First-principles data

Calculations on C2 N3 O1 Zr6 (C2/m, monoclinic) with r2SCAN yield an isotropic aggregate V_S of 4.717 km/s and a Debye temperature from elastic constants of 671.5 K.